First-principles data

the relaxation of a second structure type (r²SCAN) predicts that cubic SrF2 (Fm-3m) has an electronic energy gap (DFT, rutile-type structure) of 7.04 eV.